First-principles data

Calculations on the etch step (*O)3Si(OCH3) + H2O(g) → (*O)2Si(OCH3)(OH) + *OH (H2O breaking the Si-O back bond) on α-cristobalite SiO2(101) with 4.9 OCH3 per nm² (1.63 nm² cell) with HSE06-D3(BJ)//r2SCAN+rVV10 yield a calculated Eg of the thin slab before reaction, surface states included of 6.95 eV, a slab valence band maximum (VBM) including surface states, relative to vacuum, before reaction of -7.59 eV, a lowest unoccupied orbital energy of the initial slab on the absolute vacuum scale of -0.64 eV, a calculated band gap of the thin slab at the transition state, including surface states of 6.41 eV and a calculated Eg of the thin slab with adsorbed products, surface states included of 6.68 eV.
With HSE06-D3(BJ)//r2SCAN+rVV10, we obtain for the etch step (*N)2(*NH)SiF + HF(g) → (*N)(*NH)SiF2 + *NH (HF breaking the Si-N back bond (to *N), with a neighbouring group of the surface as the proton's relay) on β-Si₃N₄(0001) with OH and NH coverages of 6.0 and 6.0 nm⁻² (1.50 nm² supercell) (remark: one edge is a state of the slab's back; the surface is metastable, as it has a lower form) a calculated Eg of the thin slab before reaction, surface states included of 5.01 eV, a slab valence band maximum (VBM) including surface states, relative to vacuum, before reaction of -7.21 eV, a lowest unoccupied orbital energy of the initial slab on the absolute vacuum scale of -2.20 eV and a calculated Eg of the thin slab with adsorbed products, surface states included of 5.01 eV.
With HSE06-D3(BJ)//r2SCAN+rVV10, we obtain for the reaction Si-H* + AlMe3 → Si-Me* + AlHMe2 (ligand's swap with surface hydrogen) on Si(100)-(2×1):H (one H per dimer atom) (1.18 nm² surface cell) (remark: its k-points omit Γ, so the gap may be too wide) a calculated thin-slab Eg including surface states prior to reaction of 2.12 eV, a highest occupied orbital energy E_HOMO of the unreacted slab (vacuum level at zero) of -5.50 eV, a position of the initial slab's lowest empty electronic state relative to E_vac of -3.38 eV, a calculated thin-slab band gap including surface states at the transition state of 2.09 eV, a calculated post-reaction bandgap of the thin slab with surface states included and any volatile product desorbed of 2.11 eV and an E_HOMO (slab, vs. vacuum, after reaction, any gas product removed) of -5.34 eV.
Calculations on the etch step (*Ge)GeH(OH)2 → *GeH + Ge(OH)2(g) (Ge(OH)2 leaving) on (111)-oriented germanium in which every top surface atom carries one H atom (1.25 nm² supercell) with HSE06-D3(BJ)//r2SCAN+rVV10 (remark: its k-points omit Γ, so the gap may be too wide) yield a calculated Eg of the thin slab before reaction, surface states included of 1.82 eV, a slab valence band maximum (VBM) including surface states, relative to vacuum, before reaction of -4.92 eV, a lowest unoccupied orbital energy of the initial slab on the absolute vacuum scale of -3.10 eV, a calculated band gap of the thin slab at the transition state, including surface states of 1.60 eV, a calculated HOMO–LUMO gap of the thin slab after the step (including surface states, any gaseous product removed) of 1.82 eV and a highest occupied eigenvalue of the reacted slab, referenced to the vacuum level, with no gas-phase products present of -4.87 eV.
With HSE06-D3(BJ)//r2SCAN+rVV10, we obtain for the reaction O-H* + TiI4 → O-TiI3* + HI (first ligand exchange) on hydroxylated α-Al₂O₃(0001) surface bearing 15.3 bridging OH per nm² (1.37 nm² surface cell) a calculated thin-slab Eg including surface states prior to reaction of 5.65 eV, a highest occupied orbital energy E_HOMO of the unreacted slab (vacuum level at zero) of -6.32 eV, a position of the initial slab's lowest empty electronic state relative to E_vac of -0.67 eV, a calculated post-reaction bandgap of the thin slab with surface states included and any volatile product desorbed of 2.58 eV, an E_HOMO (slab, vs. vacuum, after reaction, any gas product removed) of -6.74 eV and a lowest unoccupied eigenvalue of the final-state slab (E_vac = 0, any gas-phase product removed) of -4.15 eV.
Calculations on the etch step F2(g) → F (on a further Ge and a further Ge) + F (on the site's own Ge), with the surface's Ge-Ge parted (the first reaction of F2 near the Ge-Si back bond of (*Ge)(*Si)GeF2; once the site has reacted with 1 F2) on (2×1) Si₀.₅Ge₀.₅(100) with one fluorine atom chemisorbed on each atom of the surface dimers (at a site with one Ge that starts bonded to F at 1.72, F at 1.78, Si at 2.40 and Ge at 2.43 Å, 1.22 nm² cell) with HSE06-D3(BJ)//r2SCAN+rVV10 (remark: its k-points omit Γ, so the gap may be too wide; one random arrangement of the alloy) yield a calculated Eg of the thin slab before reaction, surface states included of 1.91 eV, a slab valence band maximum (VBM) including surface states, relative to vacuum, before reaction of -7.36 eV, a lowest unoccupied orbital energy of the initial slab on the absolute vacuum scale of -5.45 eV and a calculated Eg of the thin slab with adsorbed products, surface states included of 1.56 eV.